formula & space group & system & functional & remark & result \\
\hline
SiC & F-43m, cubic & C primary knock-on atom (PKA), T = 0 K, N = 184 atoms, CN = 4 (Si), PKA direction [-0.08 -1 -0.75], 33° off the PKA→Si bond vector, impact parameter b = 0.5 Å to C 3.0 Å ahead & r2SCAN molecular dynamics & not checked against measurements; the damage lies in a narrow window, as a stronger kick left none; from the kinematics of one head-on collision with a free atom & kinematic threshold energy Eth of incident H ions for any lasting lattice damage 99.4 eV; kinematic threshold energy Eth of incident He ions for any lasting lattice damage 37.9 eV; kinematic threshold energy Eth of incident B ions for any lasting lattice damage 28.5 eV; kinematic threshold energy Eth of incident F ions for any lasting lattice damage 29.9 eV; kinematic threshold energy Eth of incident Ar ions for any lasting lattice damage 39.9 eV; kinematic threshold energy Eth of incident As ions for any lasting lattice damage 59.6 eV \\
amorphous InGaZnO_x (In/Ga/Zn molar ratio 3/1/2) & - & 14 O atoms (those within 4 Å of the defect) at interstitial H (charge -1; as H on metal; nearest metals In at 1.8 Å, In at 2.0 Å, In at 2.8 Å, In at 3.0 Å and In at 3.4 Å) & DFT (r2SCAN) & not checked against measurements; a learned potential made the glass; usually not the lowest form at this charge; includes a lasting rearrangement of the glass; without the cell's charged background, about 0.2 eV higher per unit of positive charge & average defect-induced change in the initial-state O 1s binding energy of the same atoms -0.11 eV \\
acid hydrolysis of the Si–Si bond in the silicon cluster model Si(OH)₃-SiH₃ by H₃O⁺ in aqueous solution & - & associative pathway, 3 additional explicit waters, etchant concentration 1 mol/L & ωB97M-V/SMD//B3LYP-D4 & this method missed its lab check; probably too high, as the hydronium must stay beside the bond & in vacuo electronic energy contribution to the free energy of activation at 25 °C 231.8 kJ/mol; implicit-solvent correction to the activation free energy at 25 °C -154.3 kJ/mol; zero-point energy contribution to the Gibbs free energy of activation at 25 °C 7.5 kJ/mol; thermal correction to ΔH‡ at 25 °C (ZPE not included) -4.7 kJ/mol; entropic barrier −TΔS‡ at 25 °C 59.1 kJ/mol \\
bare Ru(10-10) & - & reaction MoO2Cl2 → MoOCl2* + O*, 0.92 nm² cell, gas at 10 Pa & transition-state theory on optB88-vdW//r2SCAN+rVV10 & r2SCAN+rVV10 missed its lab check on sticking probabilities; a higher saddle may lie on the way; its electronic state is in doubt; r2SCAN+rVV10's magnetism here may be an artefact; the product can fall back, so it assumes a further step that takes 1 s; with estimated vibrations & log10 of net reaction events per site per second at 150 °C, disregarding competing reactions -5.7; log10 of net reaction events per site per second at 250 °C, disregarding competing reactions -4.6; log10 of net reaction events per site per second at 350 °C, disregarding competing reactions -3.8; log10 of net reaction events per site per second at 450 °C, disregarding competing reactions -3.2 \\